Computed values

1. LaOCl (001)/Ti (10-10) junction: r2SCAN+rVV10 (remark: this method missed its lab check) film-normal component of the film material's bulk static dielectric tensor 10.5, clamped-ion bulk permittivity of the film material in the film thickness direction 3.95
2. I4/mmm TaNi2(001) on Fm-3m MgO(100): r2SCAN+rVV10 with HSE06 band edges (remark: this method failed a lab check: a barrier's change between two metals on one substrate) n-SBH 3.20 eV, p-SBH 3.49 eV
3. InAlP2 (001) with a TiAl overlayer: r2SCAN with HSE06 band edges (remark: this method failed a lab check: a barrier's change between two contacts on one III–V crystal; this method failed a lab check: a barrier's change between two nitrides or other such compounds on Si or Ge) n-SBH 1.00 eV, p-SBH 1.23 eV
4. P63mc CdS(10-10) on I41/amd ZrSiO4(100): r2SCAN+rVV10 with HSE06 band edges valence band step from ZrSiO4 to CdS 3.06 eV, conduction band step from ZrSiO4 to CdS -1.23 eV
5. MgCu2 (111) deposited on KNO3 (11-20): r2SCAN+rVV10 with HSE06 band edges (remark: this method failed a lab check: a barrier's change between two metals on one substrate) n-SBH 0.55 eV, p-SBH 4.51 eV
6. In0.1875Al0.4375Ga0.375N/GaN on GaN(10−10): HSE06+SOC (remark: this method failed a lab check: barrier for holes) valence band step from GaN to In0.1875Al0.4375Ga0.375N -0.102 eV
7. GaN/amorphous Y0.8Ga0.2O1.5 interface: DFT-r2SCAN (remark: a learned potential made the glass) density ρ of the insulating film 5.003 g/cm3, optical dielectric constant of the insulator 3.707
8. Mo (110)/Yb3Si5 (10-10) junction: r2SCAN+rVV10 ideal work of separation (W_sep) 3.83 J/m2, closest atomic contact across the interface 2.45 Å
9. PtV on amorphous ZrO2: DFT-r2SCAN (remark: a learned potential made the glass; this method failed a lab check: effective work function on HfO₂) Φm,eff 4.302 eV
10. 4H-SiC/amorphous Al0.7La0.3O1.5 interface: r2SCAN with hybrid band edges (remark: a learned potential made the glass) valence band offset (barrier for holes) 2.316 eV
11. CdTe (110) with a RuO2 overlayer: r2SCAN with HSE06 band edges (remark: this method failed a lab check: a barrier's change between two contacts on one III–V crystal; this method failed a lab check: a barrier's change between two nitrides or other such compounds on Si or Ge) n-SBH 0.51 eV, p-SBH 0.73 eV
12. Y (0001) in contact with HfC (110): r2SCAN+rVV10 interlayer distance at the interface 2.02 Å